tetragonal PdIn2Br4Cl2 (space group I4/mmm, #139), -1% [001] uniaxial strain; r2SCAN-L; total energy per atom referenced to zero strain 0.306 meV per atom; σ_uniaxial (tensile > 0) -0.184 GPa
triclinic C4H20B4Cl2N2O6 (space group P-1, #2), +0.8% [010] uniaxial strain; rVV10; total energy per atom referenced to zero strain 0.080 meV per atom; σ_uniaxial (tensile > 0) 0.186 GPa
Cd2Hg3S5 (space group R3m), -1.2% uniaxial strain along [1-100]; PET-MAD-S 1.6 (machine-learned potential); total energy per atom referenced to zero strain 0.424 meV per atom; σ_uniaxial (tensile > 0) -0.424 GPa
monoclinic Ba3Ag2Sb4 (space group C2/m, #12), strained +3% in shear between [001] and [010]; HISS+SOC; total energy per atom referenced to zero strain 1.384 meV per atom; shearing stress 0.441 GPa
rhombohedral KNaBeGeCl6 (space group R3, #146), +1% isotropic strain within the (0001) plane; r2SCAN; total energy per atom referenced to zero strain 0.278 meV per atom; average in-plane stress (σxx + σyy)/2 (tensile > 0) 0.195 GPa
Ta2W3Mo2 (space group R-3m), +1% biaxial strain in the (0001) plane; PET-MAD-S 1.6 (machine-learned potential); total energy per atom referenced to zero strain 3.651 meV per atom; average in-plane stress (σxx + σyy)/2 (tensile > 0) 3.524 GPa
Pb4Sn3S6Se (space group Cm), -2% uniaxial strain along [010]; PBEsol; total energy per atom referenced to zero strain 2.065 meV per atom; σ_uniaxial (tensile > 0) -1.248 GPa
rhombohedral Mg3Pb4S7 (space group R-3m, #166), strained +1.5% in shear between [1-100] and [0001]; r2SCAN; total energy per atom referenced to zero strain 0.755 meV per atom; shearing stress 0.707 GPa